Simulation summary

When the reaction Ru(CO)2* → Ru(CO)* + CO* on Ru(10-11) is calculated with harmonic transition-state theory on RPBE//rev-vdW-DF2, the log10 kf(200 °C) in s⁻¹ is 10.6, the log10 kf(300 °C) in s⁻¹ is 11.1, the log10 kf(400 °C) in s⁻¹ is 11.5 and the log10 of the backward rate constant in site⁻¹ s⁻¹ at 300 °C and unit coverages is 8.8. When the reaction CH2OH* → CHOH* + H* on Co/Si-terminated CoSi(100) is calculated with harmonic transition-state theory on rev-vdW-DF2 (remark: this method missed its lab check on barriers), the log10 kf(200 °C) in s⁻¹ is 9.6, the log10 kf(300 °C) in s⁻¹ is 10.3, the log10 kf(400 °C) in s⁻¹ is 10.7 and the log10 of the backward rate constant in site⁻¹ s⁻¹ at 300 °C and unit coverages is 11.2. When the reaction CH2C* → CHC* + H* on Ni/Si-terminated NiSi(111) is calculated with harmonic transition-state theory on rev-vdW-DF2 (remark: this method missed its lab check on barriers), the log10 kf(200 °C) in s⁻¹ is -1.6, the log10 kf(300 °C) in s⁻¹ is 1.1, the log10 kf(400 °C) in s⁻¹ is 3.0 and the log10 of the backward rate constant in site⁻¹ s⁻¹ at 300 °C and unit coverages is 4.6. When the reaction Mo(PhEt)2* → Mo(PhEt)* + PhEt* on Mo(110) precovered with 9.1 H per nm² (1.75 nm² cell, PhEt: ethylbenzene) is calculated with harmonic transition-state theory on rev-vdW-DF2 (remark: this method missed its lab check on clean surfaces' barriers; the path may rise further; only an estimate, as no saddle converged; may be too fast, as any rise to the separated fragments isn't counted), the log10 kf(200 °C) in s⁻¹ is -0.1, the log10 kf(300 °C) in s⁻¹ is 2.1 and the log10 kf(400 °C) in s⁻¹ is 3.7. When the reaction CH3NH* → CH2NH* + H* on Al-terminated Al3Ti(110) is calculated with harmonic transition-state theory on rev-vdW-DF2 (remark: this method missed its lab check on barriers), the log10 kf(200 °C) in s⁻¹ is -1.1, the log10 kf(300 °C) in s⁻¹ is 1.3, the log10 kf(400 °C) in s⁻¹ is 2.9 and the log10 of the backward rate constant in site⁻¹ s⁻¹ at 300 °C and unit coverages is 8.0. When the reaction (CH3)2NNH2* + O* → CH3N(CH2)NH2* + OH* on W(110) is calculated with harmonic transition-state theory on optB88-vdW//rev-vdW-DF2 (remark: the same calculation in rev-vdW-DF2 missed its lab check on barriers), the log10 of the forward rate coefficient in s⁻¹ per surface site at 200 °C, for unit coverages of the reactants is -2.1, the log10 of the forward rate coefficient in s⁻¹ per surface site at 300 °C, for unit coverages of the reactants is 0.4, the log10 of the forward rate coefficient in s⁻¹ per surface site at 400 °C, for unit coverages of the reactants is 2.2 and the log10 of the backward rate constant in site⁻¹ s⁻¹ at 300 °C and unit coverages is 5.0. We ran harmonic transition-state theory on rev-vdW-DF2 on the elementary step BHOC(CH₃)(CHC(CH₃)(O))(ads) → acac(ads) + BH(ads) on the Ir(211) surface (acac: acetylacetonate) (remark: this method missed its lab check on barriers) and found that its log10 kf(200 °C) in s⁻¹ is 4.3, its log10 kf(300 °C) in s⁻¹ is 5.8, its log10 kf(400 °C) in s⁻¹ is 6.8 and its log10 of the backward rate constant in site⁻¹ s⁻¹ at 300 °C and unit coverages is 1.6. We ran harmonic transition-state theory on r2SCAN+rVV10//rev-vdW-DF2 on the reaction AlCpI2* → AlI2* + (Cp)* on Al/Ni-terminated NiAl(110) (remark: the same calculation in rev-vdW-DF2 missed its lab check on barriers) and found that its log10 kf(200 °C) in s⁻¹ is 11.0, its log10 kf(300 °C) in s⁻¹ is 11.0, its log10 kf(400 °C) in s⁻¹ is 11.0, its log10 of the backward rate constant in site⁻¹ s⁻¹ at 300 °C and unit coverages is 9.7 and its log10 of the reaction probability per incident gas molecule at 300 °C is 0.0. When the reaction NHNH* → 2 NH* on N-terminated ε-TaN(10-11) is calculated with harmonic transition-state theory on optB88-vdW//rev-vdW-DF2 (remark: the same calculation in rev-vdW-DF2 missed its lab check on barriers), the log10 kf(200 °C) in s⁻¹ is 5.3, the log10 kf(300 °C) in s⁻¹ is 6.7, the log10 kf(400 °C) in s⁻¹ is 7.8, the log10 of the backward rate constant in site⁻¹ s⁻¹ at 300 °C and unit coverages is -12.9 and the log10 of the reaction probability per incident gas molecule at 300 °C is 0.0. When the reaction Al(CH2CHCH2)(C2H5)2* → Al(CH2CHCH2)(C2H5)* + C2H5* on Al/Ir-terminated IrAl(110) is calculated with harmonic transition-state theory on RPBE//rev-vdW-DF2, the log10 kf(200 °C) in s⁻¹ is 12.0, the log10 kf(300 °C) in s⁻¹ is 12.2, the log10 kf(400 °C) in s⁻¹ is 12.3, the log10 of the backward rate constant in site⁻¹ s⁻¹ at 300 °C and unit coverages is 6.8 and the log10 of the reaction probability per incident gas molecule at 300 °C is 0.0. We ran harmonic transition-state theory on RPBE//rev-vdW-DF2 on the reaction CCN* → C2* + N* on Si-terminated Mo3Si(110) and found that its log10 kf(200 °C) in s⁻¹ is -1.0, its log10 kf(300 °C) in s⁻¹ is 1.4, its log10 kf(400 °C) in s⁻¹ is 3.1 and its log10 of the backward rate constant in site⁻¹ s⁻¹ at 300 °C and unit coverages is 2.5. When the formation of CHCHCHCHCH(ad) from an adsorbed Cp ligand on (111)-oriented rhodium is calculated with harmonic transition-state theory on RPBE//rev-vdW-DF2, the log10 kf(200 °C) in s⁻¹ is 0.6, the log10 kf(300 °C) in s⁻¹ is 2.8, the log10 kf(400 °C) in s⁻¹ is 4.3 and the log₁₀ of the backward rate constant kb (s⁻¹) at 300 °C is 6.4. We ran harmonic transition-state theory on RPBE//rev-vdW-DF2 on the reaction Ru(tmm)* → Ru(CH2C(CH)CH2)* + H* on Al-terminated RuAl(100) (tmm: trimethylenemethane) (remark: the barrier may be too low, as DFT didn't follow the whole path) and found that its log10 kf(200 °C) in s⁻¹ is -4.8, its log10 kf(300 °C) in s⁻¹ is -1.8, its log10 kf(400 °C) in s⁻¹ is 0.3 and its log10 of the backward rate constant in site⁻¹ s⁻¹ at 300 °C and unit coverages is 4.5. We ran harmonic transition-state theory on RPBE//rev-vdW-DF2 on the reaction H2O* + O* → 2 OH* on Si-terminated tetragonal MoSi2(112) precovered with 14.5 O per nm² (1.24 nm² cell) (remark: the surface itself rearranges; the layer has a lower arrangement that the search missed; the layer rearranges into a lower form than its reference; may include a further rebuilding of the surface) and found that its log10 of the forward rate coefficient in s⁻¹ per surface site at 200 °C, for unit coverages of the reactants is 13.0, its log10 of the forward rate coefficient in s⁻¹ per surface site at 300 °C, for unit coverages of the reactants is 13.1 and its log10 of the forward rate coefficient in s⁻¹ per surface site at 400 °C, for unit coverages of the reactants is 13.1. We ran harmonic transition-state theory on r2SCAN+rVV10//rev-vdW-DF2 on the surface reaction CH₂NH₂_ads → CHNH₂_ads + H_ads on TiN(100), N/Ti termination (remark: the same calculation in rev-vdW-DF2 missed its lab check on barriers) and found that its log10 kf(200 °C) in s⁻¹ is -4.1, its log10 kf(300 °C) in s⁻¹ is -1.1, its log10 kf(400 °C) in s⁻¹ is 1.1 and its log10 of the backward rate constant in site⁻¹ s⁻¹ at 300 °C and unit coverages is 9.6. We ran harmonic transition-state theory on RPBE//rev-vdW-DF2 on the reaction Al(C₂H₅)₂* + ScI₃* → Al(C₂H₅)₂I* + ScI₂* on the Al/Sc-terminated Al₃Sc(111) surface (remark: a lower path, on which other bonds change too, may exist) and found that its log10 of the forward rate coefficient in s⁻¹ per surface site at 200 °C, for unit coverages of the reactants is -1.4, its log10 of the forward rate coefficient in s⁻¹ per surface site at 300 °C, for unit coverages of the reactants is 0.9 and its log10 of the forward rate coefficient in s⁻¹ per surface site at 400 °C, for unit coverages of the reactants is 2.6. When the reaction CH2C(CH)NC(CH3)NC(CH2)CH2* → CH2C(CH2)NC(CH3)NCCH2* + CH* on Ni-terminated δ-Ni2Si(100) (axes b < a < c) is calculated with harmonic transition-state theory on RPBE//rev-vdW-DF2, the log10 kf(200 °C) in s⁻¹ is -0.1, the log10 kf(300 °C) in s⁻¹ is 2.3, the log10 kf(400 °C) in s⁻¹ is 4.0 and the log10 of the backward rate constant in site⁻¹ s⁻¹ at 300 °C and unit coverages is 9.2. When CH₂NH₂(ads) → CH₂NH(ads) + H(ads) on TiSi(210) (Si termination, b < c < a setting) is calculated with harmonic transition-state theory on r2SCAN+rVV10//rev-vdW-DF2 (remark: the same calculation in rev-vdW-DF2 missed its lab check on barriers), the log10 kf(200 °C) in s⁻¹ is 1.9, the log10 kf(300 °C) in s⁻¹ is 3.9, the log10 kf(400 °C) in s⁻¹ is 5.3 and the log10 of the backward rate constant in site⁻¹ s⁻¹ at 300 °C and unit coverages is 3.5. When the reaction CH2CCH* → CH2C* + CH* on Si/Ti-terminated C54-TiSi2(131) (axes a < b < c) is calculated with harmonic transition-state theory on rev-vdW-DF2 (remark: this method missed its lab check on barriers; a much lower path may exist), the log10 kf(200 °C) in s⁻¹ is 1.7, the log10 kf(300 °C) in s⁻¹ is 3.7, the log10 kf(400 °C) in s⁻¹ is 5.2 and the log10 of the backward rate constant in site⁻¹ s⁻¹ at 300 °C and unit coverages is 4.0. We ran harmonic transition-state theory on optB88-vdW//rev-vdW-DF2 on NbCl* + H* → Nb* + HCl* on an Si-terminated NbSi₂(10-12) slab (remark: the same calculation in rev-vdW-DF2 missed its lab check on barriers) and found that its log10 of the forward rate coefficient in s⁻¹ per surface site at 200 °C, for unit coverages of the reactants is -16.4, its log10 of the forward rate coefficient in s⁻¹ per surface site at 300 °C, for unit coverages of the reactants is -11.2 and its log10 of the forward rate coefficient in s⁻¹ per surface site at 400 °C, for unit coverages of the reactants is -7.6. We ran harmonic transition-state theory on r2SCAN+rVV10//rev-vdW-DF2 on the reaction SiH2OC(CH3)(CHC(CH3)(O))* → acac* + SiH2* on Si-terminated MnP-type RhSi(011) (axes b < a < c) (acac: acetylacetonate) (remark: the same calculation in rev-vdW-DF2 missed its lab check on barriers) and found that its log10 kf(200 °C) in s⁻¹ is 1.4, its log10 kf(300 °C) in s⁻¹ is 3.8, its log10 kf(400 °C) in s⁻¹ is 5.5 and its log10 of the backward rate constant in site⁻¹ s⁻¹ at 300 °C and unit coverages is 10.6.